Simulation summary

Within r²SCAN, Zr6CuBi2 (#189) is found to have a shear modulus of 60 GPa and a Young's modulus of 153 GPa.

Within r²SCAN, C15 LaNi2 (Fd-3m) is found to have a shear modulus of 31 GPa and a Young's modulus of 85 GPa.

Within r²SCAN+rVV10, 2H-TaS2 is found to have a shear modulus of 33 GPa and a Young's modulus of 83 GPa.

Experimentally, CoSi2 (Fm-3m) has a Young's modulus of 160 GPa. Within r²SCAN+rVV10, fluorite-type CoSi2 is found to have a shear modulus of 81 GPa and a Young's modulus of 214 GPa.